Computed values

We ran DFT-PBEsol on Sr3Ge2As4 (space group P21/c) (-1% biaxial strain in the (001) plane) and found that its longest distance from Sr to its first shell of neighbours is 3.620 Å and its strain normal to the (001) plane is 0.824 %.